Crystal; Symmetry; System; Theory; Remark; Result
elementary step Rh(acac)2* + O* → Rh(CH3C(O)CHC(CH2)O)(acac)* + OH* over Rh(111); -; acac: acetylacetonate; rev-vdW-DF2; this method missed its lab check; activation energy relative to the separately adsorbed reactants 1.00 eV
polar orthorhombic ZrO2 (space group Pca2_1) with 6.25% of the cations replaced by Gd and 6.25% by Nb; -; stress-free, one quasi-random Zr28Gd2Nb2O64 cell, single domain, axis 1 the long one and 3 along the polarization as counted from fluorite; HSE06 hybrid DFT; not checked against measurements; "piezoelectric tensor component e33 -1.56 C/m²; piezoelectric tensor component e31 -2.39 C/m²; piezoelectric tensor component e32 -1.95 C/m²; piezoelectric tensor component e15 -0.37 C/m²; piezoelectric tensor component e24 0.72 C/m²"
Lu-substituted wurtzite GaN (4.17% cation-site substitution); -; stress-free, one quasi-random Ga46Lu2N48 cell, uniform polarization reversal through the layered hexagonal structure; r2SCAN meta-GGA; not checked against measurements; "polarization switching barrier 460.6 meV per formula unit; energy of the polarization-reversed state with respect to the starting state, for a fixed dopant arrangement 0.0 meV per formula unit; switched charge density along c divided by two (Ps) 131.1 μC cm⁻²"
bulk ScF3; Pm-3m; etch reaction ScF3(s) + NH3(g) → ScF3(NH3)(g); r2SCAN+rVV10; -; overall reaction energy, normalised to the number of atoms removed 2.25 eV
NiSi2; No. 225; freestanding 0.62-nm-thick (111)-oriented thin film, 6 atomic layers, both faces Si-terminated and cut 0.78 Å above the next Ni layer, with 8 F atoms/nm² adsorbed in an ordered layer on the top face, 300 K, current along [1-21]; RPBE on rescaled r2SCAN geometries; not checked against measurements; "width-normalized ballistic conductance 5.56 G₀/nm; G_ballistic/A 0.681 ×10¹⁵ S/m²; area-normalized ballistic conductance relative to bulk 1.10; conductivity relative to bulk at the same constant relaxation time 1.08"
GaAl7N8; Cm; Ni on Ga's site, an ordered alloy, with the pure elements as reservoirs; r2SCAN with HSE06 band edges; not checked against measurements; "defect formation energy with EF halfway between the VBM and CBM 2.98 eV; favoured charge state with the Fermi energy at the middle of the band gap -1 e"
a vacancy of S beside a vacancy of S in the same plane in free-standing monolayer GaS; -; -; dielectric-dependent range-separated hybrid r2SCAN; such values missed their lab check; "(2+/+) double donor level above the valence band 0.61 eV; (2+/+) double donor level below the conduction band 3.68 eV; charge-state transition energy E(+2/+1) on the absolute vacuum scale -6.73 eV; (+/0) donor level above the valence band 1.15 eV; (+/0) donor level below the conduction band 3.14 eV; charge-state transition energy E(+1/0) on the absolute vacuum scale -6.18 eV"
clean monoclinic ZrO2(-111) surface; -; ligand transfer O* + CCl4 → O-CCl3* + Cl*, which hands Cl to a top Zr atom (originally bonded to 6 O), 1.33 nm² cell; r2SCAN+rVV10; the saddle may be that of another motion; "zero-point energy contribution to the activation energy from the adsorbed state -0.02 eV; zero-point energy correction to the transition-state energy, relative to the separated reactants 0.01 eV"
two-atom system of uncharged Li and O in free space; -; lowest electronic state found, relative to the separate atoms; scalar-relativistic MP2; not checked against measurements; "pair interaction energy at an interatomic distance of 1.2 Å -1.227 eV; pair interaction energy at an interatomic distance of 1.3 Å -2.381 eV"
rutile TiO2 with 2 Al for Ti and 1 O vacancy in 8 formula units; -; lowest arrangement found, (101) film strained 50% of the way to the lattice of RuO2, space group P1, the ideal rutile cell's axes, single domain at 0 K and fixed strain; DFT (PBEsol); "the same calculation in r2SCAN+rVV10 missed its lab check; undoped rutile TiO2 comes out much too soft"; "lowest eigenvalue of ε(0) 29.0; middle eigenvalue of ε_static 29.7; largest eigenvalue of the static dielectric tensor 77.5"
nitrided SiO2 film on a 4H-SiC(11-20) substrate; -; "O atom (bonded to 2 Si at 1.62 to 1.63 Å with an angle of 130°; 0.6 Å into the amorphous SiO2 from the interface) in a stack"; PBEsol ΔSCF on HSE06 geometries; "atoms' shifts narrowly missed their lab check; one small model of the interface"; "O 1s core-level shift with respect to the mean binding energy in the a-SiO2 interior -0.55 eV; O 1s binding-energy shift in the initial-state approximation, referenced to the mean line inside the amorphous SiO2 layer -0.01 eV; O 1s final-state shift vs. the mean BE inside the a-SiO2 layer -0.54 eV"
surface-hydroxylated m-HfO2(-111) (2.3 OH_t and 2.3 OH_br per nm²); -; "O atom (bonded to C, and to Hf of the surface; one of 2 alike) of intact adsorbed CO2, coverage 0.76 per nm²"; PBEsol ΔSCF on r2SCAN+rVV10 geometries; "not checked against measurements; at best metastable, as a reacted form is lower"; O 1s core-level shift with respect to C-bound O in gaseous CO2 -4.42 eV
Ge-doped tetragonal ZrO2 (P42/nmc) with 6.25% of the cation sites substituted; -; clamped to the polar phase's (111) plane at -1% biaxial strain, in its own lowest orientation, one quasi-random Zr30Ge2O64 cell; r2SCAN meta-GGA; "the same calculation in r2SCAN+rVV10 missed its lab check; functionals disagree widely"; "εr^S (static, mean) 66.2; clamped static out-of-plane κ for a fourfold axis about 55° to the film normal 92.7; minimum principal value of the static relative permittivity tensor at fixed strain 18.7; intermediate principal static dielectric constant (strain-clamped) 46.0; maximum principal static dielectric constant, strain-clamped 134.0"
beta-Si3N4; -; carbon interstitial defect (C_i), in its lowest form at each charge; r2SCAN meta-GGA; not checked against measurements; "(−/2−) double acceptor level above the valence band 2.95 eV; pressure derivative of the (-1/-2) level position above the valence-band maximum 20 meV/GPa; pressure coefficient of EC − ε(-1/-2) -5 meV/GPa"
O vacancy holding one H in amorphous In-Zn oxide (In:Zn = 2:1); -; -; DD-PBE0; "a learned potential made the glass; not checked against measurements; leaves out levels buried in the valence band; some of its traps are shallow in r2SCAN, and may ionise in a larger cell"; standard deviation across sites of the occupied Kohn–Sham defect state energy, in the -1 charge state 0.36 eV
Sn-O bond breaking by H2O in the water-solvated Sn(OH)3-OSn(OH)3 cluster model of SnO2; -; 2 further explicit waters, in pure water, hydrolysis; ωB97M-V/SMD//B3LYP-D4; "this method missed its lab check; rough, as its top isn't a saddle; the metal has fewer neighbors than in many solids, so may react far more easily than its film; the metal may hold too few waters; ωB97M-V's barriers on metals are below measured ones; forms with a further bridge, which can be much lower, were left out"; "effective activation Gibbs energy at 25 °C (maximum rise above the lowest preceding minimum, reactants included) 42.6 kJ/mol; log10 of the Eyring rate constant per bond (s⁻¹) in pure water at 25 °C 5.3"
gas-phase electron-impact dissociative ionization e + RhH(PF3)2 → Rh(PF3)2⁺ + H + 2e; -; -; ωB97M-V//ωB97X-D3(BJ); not checked against measurements; thermodynamic energy threshold E_thr at 0 K 10.29 eV
an isolated pair of neutral Mo and Os atoms; -; lowest electronic state found, head-on collision, by centre-of-mass energy; scalar-relativistic MP2; not checked against measurements; "closest-approach distance at 1000 eV 0.718 angstrom; closest-approach distance at 3000 eV 0.527 angstrom"
gas-phase reaction AlH3(NMe3) + HF → AlH2F(NMe3) + H2; -; -; transition-state theory on ωB97M(2)//PBE0-D3(BJ); "not checked against measurements; the reactants first form a complex; the barrier from the reactants' complex may be much higher"; "decadic logarithm of the rate per molecule (s⁻¹) at T = 200 °C with 100 Pa of the co-reactant 2.8; decadic logarithm of the rate per molecule (s⁻¹) at T = 300 °C with 100 Pa of the co-reactant 2.8; decadic logarithm of the rate per molecule (s⁻¹) at T = 400 °C with 100 Pa of the co-reactant 2.9"
Sc-substituted wurtzite GaN (50% cation-site substitution); -; (0001) film at 0% biaxial strain, one quasi-random Ga24Sc24N48 cell, uniform polarization reversal through the layered hexagonal structure; HSE06 on r2SCAN+rVV10 geometries; not checked against measurements; polarization switching barrier 183.2 meV per formula unit
C; No. 227; iron interstitial defect (Fe_i), neutral, 2 unpaired electrons; PBEsol (partly with r2SCAN force constants) + T-matrix and Boltzmann transport; "the same calculation in r2SCAN missed its lab check; leaves out scattering by the defect's spin or reorientation; from a small supercell, whose images affect the defect strongly"; "defect density threshold for 10% suppression of κph at room temperature 9e+17 per cm³; defect density threshold for 50% suppression of κph at room temperature 1.2e+19 per cm³"
low-density a-InGaZnO4 model with ρ = 5.53 g·cm⁻³; -; "13 O atoms (those within 4 Å of the defect) at an O vacancy holding one H (charge -1; as H on metal; the missing O was bonded to 3 In and 1 Ga; nearest metals Ga at 1.9 Å, In at 2.6 Å, In at 2.7 Å, In at 3.1 Å and Ga at 3.2 Å)"; r2SCAN meta-GGA; "not checked against measurements; a learned potential made the glass; metals trap two of the electrons, and in HSE06 such forms are almost never as stable as charge +1; includes a lasting rearrangement of the glass; without the cell's charged background, about 0.2 eV higher per unit of positive charge"; mean initial-state chemical shift in O 1s binding energy with respect to the same sites in the defect-free host 0.01 eV
H_i near the SiO2/Si0.5Ge0.5(001) interface, Si0.5Ge0.5 strained to Si; -; 5.6 Å into the amorphous SiO2 from interface 1, bonded to 1 O at charge +1, bonded to 1 Si at charge -1; r2SCAN meta-GGA; "one site in one model; its depth differs with its charge; the same calculation in HSE06 missed its lab check"; U_eff = E(q+1) + E(q−1) − 2E(q) at q = 0 -1.17 eV
the reaction AlCpCl* → AlCl* + (Cp)* on Al-terminated γ-TiAl(110); -; -; rev-vdW-DF2; this method puts whole depositions too far uphill; reaction energy with each species adsorbed separately 0.26 eV